First-principles data

With r²SCAN, we obtain for a neutral vanadium vacancy defect (Va_V) (3-fold site) in V4C2Si in No. 63 (42-atom cell) a D(E) averaged from about 0.4 eV below to about 0.4 eV above EF of 0.554 states/eV per atom.